Calculated properties

Calculations on a neutral interstitial C atom in Ba₈SrPt₄ in P1̄, #2 (pure-element reservoirs, 26-atom supercell) with AM05 (remark: doubtful: it includes the strain energy of another functional's geometry) yield an energy of formation of 2.08 eV.
Calculations on a neutral N interstitial in TiTe in I41md (36-atom cell, Ti-rich) with MS0 (remark: doubtful: it includes the strain energy of another functional's geometry) yield an energy of formation of -0.15 eV.
With r2SCAN+D3(BJ)-ATM, we obtain for a neutral O vacancy (next to 3 Mg and 1 Ti) in Mg4TiSiO8 in C2/m (28-atom cell, from the pure elements) an energy of formation of 6.86 eV.
With r2SCAN+SOC, we obtain for a neutral missing Cu atom in NbCuAl₂ in P4/mmm, #123 (pure-element reservoirs, 32-atom supercell) (remark: doubtful: it includes the strain energy of another functional's geometry) an energy of formation of 1.75 eV.
With TM, we obtain for a neutral missing Ni atom in La₂RhNiB₂N₂ in P4̄m2, #115 (pure-element reservoirs, 32-atom supercell) (remark: doubtful: it includes the strain energy of another functional's geometry) an energy of formation of 2.37 eV.
With DFT-PBEsol, we obtain for a neutral Ga vacancy in InGa2Te4 in I-4 (35-atom cell, from the pure elements) an energy of formation of -0.86 eV.
Calculations on neutral antisite Ta on the Co sublattice (site 1 of 4) in TaNb₂MoCo₁₂ in I4mm, #107 (pure-element reservoirs, 32-atom supercell) with DFT-HSE06 (remark: doubtful: it includes the strain energy of another functional's geometry) yield an energy of formation of 0.51 eV.
Calculations on a neutral missing N atom in CdHgC₄N₄S₄ in P1, #1 (pure-element reservoirs, 28-atom supercell) with SOGGA (remark: doubtful: it includes the strain energy of another functional's geometry) yield an energy of formation of 2.82 eV.
With PET-OMat-S (machine-learned potential), we obtain for a neutral missing P atom (site 2 of 2) in In₅P₂Sb₃ in Cm, #8 (pure-element reservoirs, 40-atom supercell) an energy of formation of 1.84 eV.
With MACE-MPA-0 (machine-learned potential), we obtain for a neutral interstitial B atom in Mg₃Y₃RhPd₂ in P31m, #157 (pure-element reservoirs, 27-atom supercell) an energy of formation of 0.92 eV.
With r2SCAN+SOC, we obtain for neutral antisite Al on the Ag sublattice in IrAgCu₂Al₄ in P3m1, #156 (pure-element reservoirs, 32-atom supercell) an energy of formation of -0.11 eV.
With DFT-r2SCAN, we obtain for a neutral missing Ru atom in RuNi₂Cu in P6̄m2, #187 (pure-element reservoirs, 36-atom supercell) (remark: doubtful) an energy of formation of 1.23 eV.